{"formula": "C6H14N8O2", "sg": "C2/c", "xc": "DFT-HSE06", "calculated band-gap energy [eV]": 6.5}
{"formula": "ordered Rb0.5Li0.5AgTe", "sg": "C2/m", "xc": "DFT-HSE06", "calculated band-gap energy [eV]": 1.2}
{"formula": "Mg6NiRh5 intermetallic", "sg": "Immm", "xc": "DFT-r2SCAN", "calculated band-gap energy [eV]": 0.0}
{"formula": "C16H18Cl2N2O10Pd", "sg": "P-1", "xc": "r2SCAN+rVV10", "calculated band-gap energy [eV]": 2.5}
{"formula": "LiGeBS4", "sg": "I-4", "xc": "DFT-r2SCAN", "calculated band-gap energy [eV]": 3.0}
{"formula": "C4H8ClCuOS", "sg": "P21/c", "xc": "DFT-HSE06", "calculated band-gap energy [eV]": 4.7}
{"formula": "C11H13BrO2Se", "sg": "Cc", "xc": "DFT-HSE06", "calculated band-gap energy [eV]": 3.8}
{"formula": "potassium nickel plutonium sulfide (K2Ni2PuS4)", "sg": "C2/m", "xc": "DFT-r2SCAN", "calculated band-gap energy [eV]": 0.0}
{"formula": "C15H15ClCuN3", "sg": "Cmc21", "xc": "DFT-HSE06", "calculated band-gap energy [eV]": 3.3}
{"formula": "SrCa3Se4", "sg": "Cmmm", "xc": "DFT-HSE06", "calculated band-gap energy [eV]": 3.0}
{"formula": "WMo2Te4Se2", "sg": "P-6m2", "xc": "DFT-HSE06", "calculated band-gap energy [eV]": 0.9}
{"formula": "sodium chloride (NaCl5)", "sg": "Cm", "xc": "DFT-HSE06", "calculated band-gap energy [eV]": 3.1}